Computed values

fluorinated monoclinic HfO2(001), with 7.6 bridging F per nm², surface Hf atom (bonded to 4 O and 2 F, and to N of the adsorbate; 0.9 Å below the adsorbate-free surface's top heavy atom) beside intact adsorbed SiMe3(NMe2), coverage 0.95 per nm² / HSE06 ΔSCF on r²SCAN+rVV10 geometries (remark: its lab check passed, but had no case like this; one of several forms of this termination; the surface is metastable, as it has a lower form; less sure for a transition metal in a compound) / core-level Hf 4f7/2 binding-energy shift (relative to the substrate's own line): 0.11 eV